At the HSE06 hybrid DFT level, Bi2SSn2Te4 (Cm, No. 8) (remark: doubtful: it includes the strain energy of another functional's geometry) shows a Sn2Bi2Te5–Sn2Bi2S5 mixing energy (Cm endmembers as reference) of 31.72 meV/atom.